Crystal & Symmetry & Functional & Mean interatomic distance between potassium and its 8 nearest neighbouring atoms [Å] \\
\hline
ordered Cs$_{0.5}$K$_{0.375}$Rb$_{0.125}$CdSb$_{0.5}$As$_{0.5}$ & P1, #1 & HSE06 & 3.561 \\